{"formula": "TiCrC2", "sg": "No. 166", "case": "-1.5% biaxial strain in the (11-20) plane", "xc": "AM05", "density of states within about 0.2 eV of the Fermi energy [states/eV per atom]": 0.478, "Fermi velocity averaged over the Fermi surface [10⁵ m/s]": 2.959}
{"formula": "LiAg", "sg": "P3m1", "case": "+3% uniaxial strain along [11-20]", "xc": "SCAN", "density of states within about 0.2 eV of the Fermi energy [states/eV per atom]": 0.323, "Fermi velocity averaged over the Fermi surface [10⁵ m/s]": 10.00}
{"formula": "HfTi2TaN4", "sg": "No. 10", "xc": "AM05", "density of states within about 0.2 eV of the Fermi energy [states/eV per atom]": 0.403}
{"formula": "TaTiRu3Co3", "sg": "P4mm", "case": "-3% biaxial strain in the (001) plane", "xc": "PBEsol", "density of states within about 0.2 eV of the Fermi energy [states/eV per atom]": 1.141, "ΔE vs. the undeformed cell [meV per atom]": 27.07, "direction-averaged in-plane stress σip (positive for tension) [GPa]": -11.59}
{"formula": "CrMoRu6", "sg": "Pmm2", "xc": "PBE", "density of states within about 0.2 eV of the Fermi energy [states/eV per atom]": 1.018}
{"formula": "ZrCl3", "sg": "No. 193", "case": "+0.75% uniaxial strain along [1-100]", "xc": "LDA", "remark": "doubtful", "density of states within about 0.2 eV of the Fermi energy [states/eV per atom]": 0.374}
{"formula": "Mo5Cr2", "sg": "No. 69", "case": "+2% biaxial strain in the (001) plane, other dimensions held", "xc": "PBEsol", "density of states within about 0.2 eV of the Fermi energy [states/eV per atom]": 0.766, "direction-averaged in-plane stress σip (positive for tension) [GPa]": 11.27}
{"formula": "TaMo3S8", "case": "nanosheet, on the lattice of TaMo3Se8", "xc": "PBEsol", "density of states within about 0.2 eV of the Fermi energy [states/eV per atom]": 0.249}
{"formula": "rock-salt TiN", "sg": "Fm-3m", "case": "+0.75% biaxial strain in the (001) plane", "xc": "AM05", "density of states within about 0.2 eV of the Fermi energy [states/eV per atom]": 0.408, "Fermi velocity averaged over the Fermi surface [10⁵ m/s]": 7.277, "ΔE vs. the undeformed cell [meV per atom]": 2.269, "direction-averaged in-plane stress σip (positive for tension) [GPa]": 5.142}
{"formula": "TiCoNiSi6", "sg": "I4mm", "case": "+3% uniaxial strain along [100]", "xc": "PBE", "remark": "doubtful: the k-mesh, or the interpolation on it, may be too coarse", "density of states within about 0.2 eV of the Fermi energy [states/eV per atom]": 0.357}
{"formula": "SnReSSe3", "sg": "No. 156", "case": "-2% biaxial strain in the (0001) plane", "xc": "LDA", "density of states within about 0.2 eV of the Fermi energy [states/eV per atom]": 0.650}
{"formula": "TaVC2", "sg": "R-3m", "xc": "PBE", "density of states within about 0.2 eV of the Fermi energy [states/eV per atom]": 0.419, "Fermi velocity averaged over the Fermi surface [10⁵ m/s]": 4.799}